An O atom (bonded to 3 In and 1 Ga; 3.29 Å from the defect) at interstitial H (charge +1; as a hydroxyl; nearest metals Zn at 2.4 Å, Zn at 2.5 Å, In at 2.7 Å, Ga at 2.7 Å and Zn at 2.8 Å) in amorphous InGaZnO₄ generated with a cooling rate of 3 K/ps was studied in HSE06 on r2SCAN geometries (remark: such values missed their lab check; a learned potential made the glass; includes a lasting rearrangement of the glass), where its ¹⁷O QCC (C_Q) equals -2.76 MHz.